Simulation summary

[HSE06 hybrid DFT] diamond cubic Si (space group Fd-3m), Bi on Si's site next to a vacancy of Si, charge +1, spin 1, about Cs symmetry, nucleus: Si with 4 Si at 2.35 to 2.36 Å, 3.82 Å from the atom with the most spin, mean of 4 alike (remark: the ground state is unsure): Voronoi spin population of the atom = 0.031 electrons, net s-electron spin within the atom's projector augmented-wave sphere = 0.003 electrons, spin-up minus spin-down p occupation in the atom's PAW sphere = 0.011 electrons, integrated d spin density inside the atomic PAW sphere = 0.001 electrons
[rev-vdW-DF2] PtSSe (Se-Pt-S upward) on PtS2, AbC BaC stacked heterobilayer, site letters run upward, cations lowercase and anions uppercase, layers constrained to equal in-plane lattice constants (remark: not checked against measurements; sensitive to the choice of valence shells): stacking energy ΔE_stack relative to the AbC AcB registry = 14.27 meV per unit cell, perpendicular distance between facing atomic planes of neighbouring layers = 2.896 Å
[r2SCAN meta-GGA] Cu2O (space group Pn-3m), Cl on O's site next to interstitial H, charge 0, C1 symmetry, local vibrational mode: the 3rd highest of 3 (remark: the structure may be metastable in r2SCAN; may depend on the cell's size and k-points): fraction of the mode's kinetic energy localized on the defect's H atom = 0.95, tilt of the defect H atom's oscillation direction away from ⟨111⟩ = 6 deg
[r2SCAN+rVV10] bare Ta(110), reaction SiH2Cl* → SiH2* + Cl* (further dissociation; following SiH2Cl2 → SiH2Cl* + Cl*; the grafted Si is bonded to three Ta of the surface), 1.23 nm² cell: Bader partial charge of the reacting tantalum atom at the transition state = 0.20 e, Bader partial charge of the reacting silicon atom at the transition state = 1.29 e, Bader partial charge of the reacting chlorine atom at the transition state = -0.77 e